First-principles data

crystal & symmetry & system & functional & result \\
\hline
Mn3Fe3Co2Ni2 & P4mm, no. 99 & biaxial ε_∥ = -1.5%, (001) plane & MEAM (force field) & strain energy per atom 3.385 meV/atom; avg. in-plane stress (+ = tension) -3.226 GPa \\
CsUO3Br & P2_1/m, no. 11 & under uniaxial strain of +3% in the [010] direction, other dimensions fixed & r²SCAN & strain energy per atom 5.693 meV/atom; σ_uniaxial (tensile > 0) 2.389 GPa \\
Hf3TiS8 & - & sheet, -1.5% biaxial strain in its plane & PET-OMat-S (machine-learned potential) & strain energy per atom 5.117 meV/atom; average in-plane stress (tensile positive) -1.512 N/m \\
SiGe7 & P-4m2 & +3% uniaxial strain along [001] & GFN1-xTB (tight binding) & strain energy per atom 4.702 meV/atom; σ_uniaxial (tensile > 0) 2.124 GPa \\